Computed values

Within PBE+D3(BJ), substitutional Pb on the Ga site (site 1 of 3) in ordered In0.5Ga0.5Sb (space group P3m1, no. 156) (16.7% Pb) (remark: doubtful) is found to have a net μ_spin per cell of 0.244 Bohr magnetons and a maximum local spin moment of 0.105 Bohr magnetons.
Within PBE, a neutral Sb-on-Te antisite (site 2 of 2) in a sheet of Sb3GaSe4Te2 (20-atom cell) (remark: doubtful: the moment doesn't fit the electron count, so bands are partly filled on this k-mesh) is found to have a net μ_spin per cell of 0.556 Bohr magnetons and a maximum local spin moment of 0.097 Bohr magnetons.
Within PBEsol, substitutional Cu on the Ca site in calcite calcium carbonate (16.7% Cu) is found to have a net μ_spin per cell of 1 Bohr magnetons and a maximum local spin moment of 0.619 Bohr magnetons.
The neutral Nb vacancy in Na2TaNbO6 (space group R-3, no. 148) (40-atom cell) was studied in PBEsol, where its net μ_spin per cell equals 5.001 Bohr magnetons and its maximum local spin moment equals 0.531 Bohr magnetons.
Substitutional Ga on the Zn site in Nowotny–Juza lithium zinc phosphide (6.25% Ga) was studied in HSE06 (remark: doubtful: differences from other cells or methods may come from unequal k-meshes, smearings or other settings), where its net μ_spin per cell equals 0.000 Bohr magnetons and its maximum local spin moment equals 0.000 Bohr magnetons.
Within PBE, the neutral Al vacancy (site 1 of 2) in BaPbAl4Te8 (space group P422, no. 89) (28-atom cell) (remark: doubtful: the moment doesn't fit the electron count, so bands are partly filled on this k-mesh) is found to have a net μ_spin per cell of 1.116 Bohr magnetons and a maximum local spin moment of 0.108 Bohr magnetons.
The neutral Zn vacancy (site 1 of 4) in ordered Mg0.5Zn0.5O (space group Cm, no. 8) (32-atom cell) was studied in r²SCAN+D3(BJ)-ATM, where its net μ_spin per cell equals 2 Bohr magnetons and its maximum local spin moment equals 0.495 Bohr magnetons.
Within PBEsol, a neutral H interstitial in Mg2MnB6 (space group C2/m) (27-atom cell) (remark: doubtful) is found to have a net μ_spin per cell of 6.322 Bohr magnetons.
Substitutional Sn on the Ga site in GaS (gallium(II) sulfide) (space group R-3m, no. 166) (1 in 14) was studied in PBE+D3(BJ), where its net μ_spin per cell equals 0.968 Bohr magnetons and its maximum local spin moment equals 0.119 Bohr magnetons.
A neutral Br interstitial in Sr2H2ClBr (space group P4mm) (24-atom cell) was studied in PBE+D3(BJ) (remark: doubtful), where its net μ_spin per cell equals 0.000 Bohr magnetons and its maximum local spin moment equals 0.000 Bohr magnetons.
Substitutional Mg on the Sc site in ScAlSb2 (space group R3m, no. 160) (1 in 7) was studied in PBEsol (remark: doubtful), where its net μ_spin per cell equals 0.006 Bohr magnetons and its maximum local spin moment equals 0.001 Bohr magnetons.
Within r²SCAN, substitutional Fe on the Zn site (next to 3 S and 1 Se) in ordered ZnSe0.5S0.5 (space group P3m1, no. 156) (1 in 16) is found to have a net μ_spin per cell of 4 Bohr magnetons and a maximum local spin moment of 3.353 Bohr magnetons.
Within PBEsol, a neutral Ga-on-Cr antisite defect in CrGaO3 (space group R32, no. 155) (40-atom cell) is found to have a net μ_spin per cell of 3 Bohr magnetons and a maximum local spin moment of 2.701 Bohr magnetons.
Within LDA, a neutral Ga-on-Se antisite (site 5 of 6) in a sheet of In5GaSe6 (36-atom cell) (remark: doubtful) is found to have a net μ_spin per cell of 0.000 Bohr magnetons and a maximum local spin moment of 0.000 Bohr magnetons.
The neutral Bi vacancy in rhombohedral bismuth ferrite (space group R3c, no. 161) (30-atom cell) was studied in AM05, where its net μ_spin per cell equals 1 Bohr magnetons and its maximum local spin moment equals 3.413 Bohr magnetons.
Within revPBE+D3, substitutional Zn on the Ga site (site 3 of 5) in Ga5AlN6 (space group Cm, no. 8) (10% Zn) (remark: doubtful) is found to have a net μ_spin per cell of 0.112 Bohr magnetons and a maximum local spin moment of 0.031 Bohr magnetons.